DFT results

ruthenium (P6_3/mmc), isolated 0.27 nm thick (11-20) slab, 2 monolayers, 300 K, transport along [1-100] by PBEsol on rescaled r2SCAN geometries (remark: not checked against measurements; functionals differ widely on its moments) => ballistic conductance per width (Fermi level shifted by -0.2 eV) 5.02 G₀/nm, ballistic conductance per width (Fermi level shifted by -0.1 eV) 5.06 G₀/nm, ballistic conductance per width (Fermi level shifted by +0.1 eV) 3.26 G₀/nm, ballistic conductance per width (Fermi level shifted by +0.2 eV) 2.55 G₀/nm
interface-adjacent O vacancy for o-HfO2(100) on a-SiO2, 0.7 Å into the orthorhombic HfO2 from interface 1, total charge 0, reaction: among the atoms of the O vacancy + H2, a step that breaks O-Si and forms Hf-O and Hf-H by r2SCAN (remark: one path at one site in one model; the start was held apart, and is no minimum; not checked against measurements) => reaction energy (final less initial state) -1.21 eV
monoclinic (P21/c) Hf0.5Zr0.5O2 with Ga on 3.12% of the cation sites and Ta on 3.12% of the cation sites, stress-free, one quasi-random Hf15Zr15GaTaO64 cell by HSE06 (remark: not checked against measurements) => mean optical permittivity 4.40
substitutional platinum on an tantalum site in a-Ta4N5, sample mean, one value per site by RPBE on r2SCAN geometries (remark: not checked against measurements; a learned potential made the glass; other atoms move most in some hops; some hops don't start from their lowest state; some hops differ from the host atom's; sites were chosen for an easy hop of the host's atom) => activation energy of the vacancy hop relative to Ta's own (barrier difference less binding) 0.22 eV
surface-hydroxylated (0001) α-Al2O3 (areal density of bridging OH = 15.3 nm⁻²), O atom (in C4H10AlO; bonded to C and Al; accepting an H bond from O) of the adsorbed product of the step O-H* + AlMe2(OiPr) → O-AlMe(OiPr)* + CH4, θ = 0.73 nm⁻² by HSE06 ΔSCF on r2SCAN+rVV10 geometries (remark: its lab check passed, but had no case like this; the product may have lower forms) => core-level O 1s binding energy (from the vacuum level of the adsorbate-free surface, calibrated to one measured line) 534.80 eV, core-level O 1s binding-energy shift (relative to the substrate's own line) 0.65 eV
melt-quenched amorphous InGaZnO4 (quench rate 3 K/ps), In atom (bonded to 5 O; to 6 O without the defect; 3.93 Å from the defect) at an O vacancy holding two H (charge 0; as two H on metals; the missing O was bonded to 1 In, 1 Ga and 1 Zn; nearest metals Zn at 2.1 Å, In at 2.1 Å, Zn at 2.7 Å, Ga at 3.0 Å and Ga at 3.1 Å) by r2SCAN (remark: not checked against measurements; a learned potential made the glass; with the core hole its sign may differ) => initial-state In 1s binding-energy shift (relative to its element's mean in the defect-free film) 0.23 eV, initial-state In 1s binding-energy shift (relative to the same atom without the defect) 0.69 eV
monoclinic HfO2 (P21/c), interstitial Ti, charge +1, spin 1/2, about Ci symmetry, nucleus: Hf with 7 O at 2.05 to 2.24 Å, 2.96 Å from the atom with the most spin, mean of 2 alike by PBEsol on HSE06 geometries => net spin on the atom (in its Voronoi cell) 0.057 electrons
SnF4(001), ligand transfer F* + TiCl4 → Cl* + TiFCl3, which hands Cl to a top Sn atom (originally bonded to 6 F), 1.65 nm² cell by HSE06-D3(BJ)//r2SCAN+rVV10 (remark: r2SCAN+rVV10 missed its lab check on barriers) => activation barrier (from the adsorbed state) 0.36 eV, transition-state energy (relative to the separated reactants) -0.04 eV, reverse barrier (from the adsorbed products) 1.04 eV, overall barrier (largest rise from any state to a later one, desorption included) 0.51 eV
aqueous cleavage of the Si-N bond of SiCl(OH)2-NHSiH3 (a cluster model of nitride with leftover Cl) by acid hydrolysis with H3O⁺, 3 added explicit waters, c(etchant) = 1 mol/L, along the associative path by PBE0-D3(BJ)/SMD//B3LYP-D4 (remark: this method missed its lab check; ωB97M-V's Si-N barriers are far below those from measured etch rates) => Gibbs energy barrier at 25 °C (largest rise from the reactants or any minimum reached first) 57.7 kJ/mol, log10 of the Eyring rate per bond in s⁻¹ (25 °C, 1 mol/L of etchant) 2.7
the aqueous cleavage of the Ge-O bond of Ge(OH)3-OGe(OH)3 (a cluster model of GeO2) by water, 3 further explicit waters, in pure water, associative path by r2SCAN-D4/SMD//B3LYP-D4 (remark: this method missed its lab check; the change with temperature is unreliable) => log10 of the Eyring rate per bond in s⁻¹ (80 °C, in pure water) 6.5, log10 of the Eyring rate per bond in s⁻¹ (160 °C, in pure water) 5.7
Si0.5Ge0.5(100)-p(2×2) (clean, asymmetric-dimer model), C atom (bonded to 2 O and C) of intact adsorbed acetic acid, θ = 0.82 nm⁻² by PBEsol ΔSCF on r2SCAN+rVV10 geometries (remark: one random arrangement of the alloy; less sure, as electrons probably drifted into a level that the hole pulls down) => core-level C 1s binding energy (from the vacuum level of the adsorbate-free surface, calibrated to one measured line) 293.20 eV
amorphous SiO2 film surface with an areal OH density of 4.1/nm², reaction [C2H3O2]* + Hf(MeCp)2Me2 → Me* + [C2H3O2]Hf(MeCp)2Me (Hf(MeCp)2Me2 = dimethylbis(methylcyclopentadienyl)hafnium) at a full inhibitor layer of acetic acid (bound by AcOH + OH* → C2H3O2* + H2O; 3.4 per nm²), at a gas pressure of 10 Pa, in a 1.45 nm² simulation cell by transition-state theory on ωB97M-V//r2SCAN+rVV10 (remark: not checked against measurements; an unconfirmed saddle; one patch of a glass that a learned potential made; the slab has a lower form; with estimated vibrations) => Arrhenius activation energy of the reaction from the adsorbed state (250 °C) 1.43 eV, log10 of the rate constant of the reaction from the adsorbed state in s⁻¹ (250 °C) -1.4, log10 of the reverse rate constant in s⁻¹ (250 °C) -6.0, log10 of the reaction probability per collision (250 °C) -11.4
rhodium (Fm-3m), isolated 0.67 nm thick (110) slab, slab of 5 atomic layers, ordered O adlayer (9.8 atoms/nm²) on the top surface by PBEsol on rescaled r2SCAN geometries (remark: this method missed its lab check on elements' work functions) => work function (mean of the top and bottom faces) 4.83 eV
SiH3SiHSiH3* → SiH3SiH* + SiH3* on Ni-terminated δ-Ni2Si(100) (b < a < c) by RPBE//rev-vdW-DF2 (remark: a bond is so stretched that an adsorbate may be little more than its pieces; the barrier may be too low, as DFT didn't follow the whole path; only an estimate, as no saddle converged) => activation barrier from the adsorbed reactant 0.56 eV
Si(100)(2×1) with 0.5 ML OH and 0.5 ML H paired on each dimer, with OH confined to one side of the row, N atom (in C8H25N4Zr; bonded to 2 C and Zr; one of 3 alike) of reacted Zr(NMe2)4 (turned into C8H25N4Zr (with H from the slab, on O)), θ = 0.85 nm⁻² by r2SCAN on r2SCAN+rVV10 geometries (remark: other products may be lower) => Bader charge of N (ground state) -1.31 e, Bader charge of N (with the core hole, counting its charge) -1.21 e, adsorbate's gain of Bader electrons with the core hole (which overstates the charge transfer) 0.14, range of the initial-state N 1s shifts over the like atoms (highest less lowest) 0.25 eV
Si(NH2)3-NHCH3 (SiCN cluster model) + F⁻ at TS1 of aqueous Si-N bond cleavage, 3 further explicit waters, etchant at 1 mol/L, associative path; at this point: Si-F forms by ωB97M-V/SMD//B3LYP-D4 => Si-N Wiberg bond order (bond to the leaving group) 0.68, intrinsic atomic orbital charge on the central Si 1.72 e, intrinsic atomic orbital charge on the leaving N -0.84 e, Si-F Wiberg bond order (forming bond) 0.16
ordinary C–C bond in the vicinity of the interface of SiO2 with the polar surfaces of 4H-SiC (model 4), 1.1 Å into the 4H-SiC from interface 1, the Si face, (0001), of 4H-SiC against SiO2, total charge 0, reaction: C-C + HCl → C-Cl + H-C by r2SCAN+rVV10 (remark: one path at one site in one model; the end is hardly a minimum; not checked against measurements) => energy of the final state relative to the neutral site alone and HCl in the gas 4.98 eV
a-HfO2 between two TaN(001) contacts, O atom (bonded to 3 Hf at 1.99 to 2.52 Å; 4.1 Å into the amorphous HfO2 from the electrode's outer plane) in a stack by LAK ΔSCF on r2SCAN geometries (remark: atoms' shifts narrowly missed their lab check; one small model of the interface; the oxide's binding energies are probably too high) => core-level O 1s binding energy (from the Fermi level, calibrated to one measured line) 531.21 eV
gas-phase reaction NiBr2 + NH3 → NiBr(NH2) + HBr by transition-state theory on ωB97M-V//PBE0-D3(BJ) (remark: not checked against measurements; the saddle lies below the separated products; the barrier from the reactants' complex may be much higher) => log10 of the rate per molecule in s⁻¹ under 100 Pa of the co-reactant (200 °C) -6.1, log10 of the rate per molecule in s⁻¹ under 100 Pa of the co-reactant (300 °C) -4.3, log10 of the rate per molecule in s⁻¹ under 100 Pa of the co-reactant (400 °C) -3.0
an O vacancy near the interface of amorphous ZrO2 on amorphous Al2O3, 0.3 Å into the amorphous Al2O3 from interface 2, at a site bonded to 1 Al + 2 Zr by HSE06 (remark: one site in one model; the defect moves or rebonds away from this site; not converged with the cell's size; a lower structure may be missing; this method missed its lab check; includes rebonding) => mass-weighted displacement ΔQ between the charge states (+2/0) 16.7 amu^½ Å
sinoite (disilicon dinitride oxide), nitrogen-on-oxygen antisite, most favourable atomic arrangement for each defect charge by DD-r2SCAN (remark: not checked against measurements) => transition level above valence band (0/-1) 3.09 eV, pressure coefficient of the transition level's height above the valence band (0/-1) 8 meV/GPa, pressure coefficient of the transition level's depth below the conduction band (0/-1) 56 meV/GPa
indium phosphide (F-43m), relaxed [111] tensile loading at a fixed hydrostatic pressure of −2 GPa, stress and strain measured from equilibrium at that pressure by r2SCAN (remark: not checked against measurements) => ideal tensile strength (first peak of the true stress) 10.1 GPa, engineering tensile strain at the peak stress 15 %
bare Co(0001) slab, reaction Ru(tmm)(CO)3 → C7H5O3Ru* + H* (by C-H scission; Ru(tmm)(CO)3 = tricarbonyl(trimethylenemethane)ruthenium) at a full inhibitor layer of 3-hexyne (bound by hexyne → C6H9* + ½ H2; 3.4 per nm²), less one molecule per cell,, 1.47 nm² supercell by r2SCAN+rVV10 (remark: an unconfirmed saddle; the reference layer relaxed to a lower form) => reacting C-H distance at the transition state 1.75 Å, reacting H-Co distance at the transition state 1.50 Å, reacting C-Co distance at the transition state 1.92 Å
PdAl(201) surface (P2_13), outer planes as cut: Al/Al/Al/Pd at depths of 0.0/0.4/0.7/0.9 Å by r2SCAN+rVV10//rev-vdW-DF2 (remark: not checked against measurements) => work function 4.46 eV
reaction SeOBr2(g) + e⁻ → SeOBr⁺(g) + Br(g) + 2e⁻ by r2SCAN-D4//ωB97X-D3(BJ) (remark: not checked against measurements) => thermochemical threshold energy at 0 K 11.16 eV
amorphous indium gallium zinc oxide (In:Ga:Zn = 1:1:2 in atomic ratio) with interstitial oxygen, at a site where it rests at charge 0 as a peroxide ion, with O bonded to In at 2.17 Å, Zn at 2.25 Å, In at 2.31 Å, and O bonded to Zn at 1.95 Å, In at 2.12 Å by r2SCAN (remark: a learned potential made the glass; not checked against measurements, and a related check on crystals missed; the RPA puts such levels lower in energy; one site in one model) => transition level below conduction band (0/-2) 1.00 eV
fragmentation of adsorbed CHCHCHCCH into CHCHCH and CHC adspecies on Al-terminated RuAl(100) by harmonic transition-state theory on optB88-vdW//rev-vdW-DF2 (remark: the same calculation in rev-vdW-DF2 missed its lab check on barriers) => log10 of the forward rate constant in s⁻¹ (200 °C) -0.9, log10 of the forward rate constant in s⁻¹ (300 °C) 1.7, log10 of the forward rate constant in s⁻¹ (400 °C) 3.5, log10 of the backward rate constant in s⁻¹ (300 °C, per site at unit coverages) 4.8
gas-phase reaction TeCl(OiPr) → TeCl + OiPr by a collision-limit estimate on CCSD(T)//PBE0-D3(BJ) (remark: not checked against measurements; spin-orbit coupling is treated only roughly) => log10 of an upper bound on the high-pressure rate constant in s⁻¹ (200 °C) -7.5, log10 of an upper bound on the high-pressure rate constant in s⁻¹ (300 °C) -3.0, log10 of an upper bound on the high-pressure rate constant in s⁻¹ (400 °C) 0.2
bare W(110) slab, tetrakis(tert-butoxo)hafnium adsorbed on a full inhibitor layer of pyridine (bound by pyridine → C5H4N* + ½ H2; 4.7 per nm²), less one molecule per cell,, 1.48 nm² supercell by optB88-vdW//r2SCAN+rVV10 (remark: not checked against measurements) => molecular adsorption energy (negative if bound) -1.37 eV
NH2/NH-terminated amorphous Si3N4 (4.3 NH2/nm², 4.3 NH/nm²), reaction [C7H5O2]* + MoO2Cl2 → Cl* + [C7H5O2]MoO2Cl at a full inhibitor layer of benzoic acid (bound by PhCOOH + NH2* → C7H5O2* + NH3; 4.3 per nm²), less one molecule per cell,, at a gas pressure of 10 Pa, in a 1.16 nm² simulation cell by transition-state theory on optB88-vdW//r2SCAN+rVV10 (remark: not checked against measurements; from a constrained structure, not a true saddle; its edge-sharing tetrahedra may be unusually reactive; one patch of a glass that a learned potential made; the slab has a lower form; the true top may be higher; with estimated vibrations) => log10 of the net rate per site in s⁻¹, ignoring competing reactions (250 °C) -8.3, log10 of the net rate per site in s⁻¹, ignoring competing reactions (400 °C) -6.6, log10 of the net rate per site in s⁻¹, ignoring competing reactions (550 °C) -5.4
the reaction CHC* → CH* + C* on Si-terminated tetragonal MoSi2(112) by harmonic transition-state theory on r2SCAN+rVV10//rev-vdW-DF2 (remark: the same calculation in rev-vdW-DF2 missed its lab check on barriers; the surface itself rearranges; a much lower path may exist) => log10 of the backward rate constant in s⁻¹ (300 °C, per site at unit coverages) -1.1
In-Ga-Zn oxide (amorphous, 1:3:6 metal atomic ratio), O atom (bonded to 4 Zn; 2.98 Å from the defect) at an O vacancy (charge 0; the missing O was bonded to 1 In, 2 Ga and 1 Zn; nearest metals Ga at 1.7 Å, Ga at 1.7 Å, Zn at 1.8 Å, In at 2.7 Å and Ga at 3.2 Å) by r2SCAN (remark: such values missed their lab check; a learned potential made the glass) => quadrupole coupling C_Q of ¹⁷O 1.81 MHz, field-gradient asymmetry η 0.63